{"formula": "α-cristobalite SiO2(101) with 4.9 single silanols per nm²", "case": "reaction O-AlEt2* + H2O + H2O → O-AlEt(OH)* + C2H6 + H2O (co-reactant's ligand exchange; following O-H* + AlEt3 → O-AlEt2* + C2H6; the grafted Al is bonded to one O and one OH of the surface), 1.63 nm² cell", "xc": "HSE06-D3(BJ)//r2SCAN+rVV10", "remark": "r2SCAN+rVV10 missed its lab check on barriers", "activation barrier (from the adsorbed state) [eV]": 0.75, "transition-state energy (relative to the separated reactants) [eV]": -0.77, "reverse barrier (from the adsorbed products) [eV]": 2.30, "overall barrier (largest rise from any state to a later one, desorption included) [eV]": 1.22}
{"formula": "a-SiCN:H (39 at.% H, Si36N22C28H54)", "case": "one H2 molecule, at one cell's bottleneck, centred 1.96 Å from the nearest atom of the undisturbed glass, closest contact H to H 1.84 Å", "xc": "transition-state theory on r2SCAN+rVV10", "remark": "not checked against measurements; the glass is a bond-switching model; uncertain by an order of magnitude or more; a real film may be far more permeable", "log10 of the permeability in mol/(m s Pa) (that cell's, dilute gas, 25 °C)": -16.1, "log10 of the permeability in mol/(m s Pa) (that cell's, dilute gas, 200 °C)": -14.8, "log10 of the permeability in mol/(m s Pa) (that cell's, dilute gas, 400 °C)": -14.1}
{"formula": "wurtzite CoO(0001) with 5.7 bridging OH per nm² (a model of cobalt's native oxide)", "case": "reaction O-H* + Hf(NMe2)4 → O-Hf(NMe2)3* + HNMe2 (Hf(NMe2)4 = tetrakis(dimethylamido)hafnium) at a full inhibitor layer of aniline (bound by aniline + OH* → C6H6N* + H2O; 3.6 per nm²), less one molecule per cell,, 1.40 nm² cell", "xc": "r2SCAN+rVV10", "remark": "the reference layer relaxed to a lower form", "Bader charge of the reacting O atom at the transition state [e]": -1.31, "Bader charge of the reacting H atom at the transition state [e]": 0.55, "Bader charge of the reacting Hf atom at the transition state [e]": 2.48, "Bader charge of the reacting N atom at the transition state [e]": -1.24}
{"formula": "bare β-Ga2O3(010)", "case": "surface O atom (bonded to 2 Ga; level with the surface's top heavy atom; one of 8 alike)", "xc": "r2SCAN+rVV10", "remark": "the surface is metastable, as it has a lower form", "shortest bond length O-Ga [Å]": 1.77, "longest bond length O-Ga [Å]": 1.81}